DFT results

Within HSE06, trigonal MnZrTe₄ (No. 164) (using the TiMnTe₄ cell parameters) is found to have a net spin moment of 0.5 μB/atom. Within PBEsol, tetragonal FeCuBa₂O₃S (No. 129) (-3.6% equibiaxial strain in (100), other strain components zero) is found to have a reflectance (589 nm) of 23.34 %, a 589 nm refractive index of 2.835, an extinction coefficient at 589 nm of 0.294, a 193 nm refractive index of 2.049 and an extinction coefficient at 193 nm of 1.111.